zinc blende SiGe, germanium–silicon divacancy (VGe–VSi), an ordered alloy, charge -2, spin 1, about Cs symmetry, nucleus: Ge with 3 Si at 2.41 to 2.42 Å, with the most spin, mean of 2 alike; HSE06 (remark: the isotropic part lacks core polarization); germanium-73 hyperfine tensor eigenvalue closest to zero -95.8 MHz; intermediate-magnitude principal value of the ⁷³Ge hyperfine tensor -96.1 MHz; largest-magnitude principal value of the ⁷³Ge hyperfine tensor -117 MHz
gas-phase dissociation Si(SiMe3)F3 → SiF3 + SiMe3; PBE0-D3(BJ)//ωB97X-D3(BJ) (remark: not checked against measurements); ΔE_diss(0 K) 3.63 eV
Cu solutes at the coherent Σ3 (112) twin, tilt axis [1-10], in bcc Mo, substituting for Mo, 8.22 solute atoms per nm²; r2SCAN; d_min(Cu-Mo) 2.58 Å; shortest Cu-Cu contact 2.73 Å; net atomic charge of the Cu solute from Bader analysis -0.30 e; increase in normal expansion over the pure, solute-free grain boundary -0.21 Å
amorphous In-Zn mixed oxide with a molar In-to-Zn ratio of 1:1, O vacancy (charge +1; the missing O was bonded to 1 In and 2 Zn; nearest metals Zn at 1.7 Å, Zn at 1.9 Å, In at 2.1 Å, Zn at 3.4 Å and Zn at 3.5 Å); LAK on r²SCAN geometries (remark: not checked against measurements; a learned potential made the glass; this form is never the stable one in HSE06); In, Ga and H hyperfine-induced ESR width (SD of the full spectrum about its centre) 24.0 mT; RMS field spread σ_B of the whole In, Ga and H EPR hyperfine pattern about its center of gravity (largest single-nucleus contribution excluded) 4.1 mT; participation ratio (PR) of the spin density as a fraction of a roughly 160-atom cell 0.084
wurtzite-phase Al0.67Sc0.33N(0001) layer between two platinum (111) contacts held at the same potential, 8 cation planes thick, ordered alloy with zigzag chains of the rarer cation, fcc Pt strained to fit the film, abrupt single-domain model; TASK on r²SCAN+rVV10 geometries (remark: not checked against measurements); out-of-plane electric field in the film (negative when opposite to the polarization) 2.1 MV/cm
formation of MoCl* and OH* from Mo(OH)Cl* on the Mo/N-terminated (001) facet of β-phase Mo2N; rev-vdW-DF2 (remark: this method missed its lab check); activation energy from the adsorbed reactant 1.12 eV
Zn_6 cluster on Si(111):H with each top-layer Si atom bonded to one H, unreacted with the surface; HSE06+D3(BJ)//r²SCAN+rVV10 (remark: the same calculation in r2SCAN+rVV10 missed its lab check; a larger cell may hold a lower, longer shape; rests on an intact structure that is metastable against reacting with the surface); energy of the heaped or upright form less the flat-lying form 0.09 eV
monoclinic HfO2 (space group P21/c), interstitial B, net spin 0 μB at charge -1 and 1 μB at charge -2; DD-r²SCAN (remark: one charge is never the lowest (negative U)); (-1/-2) charge transition level above the VBM 5.57 eV; (-1/-2) charge transition level below the CBM 1.01 eV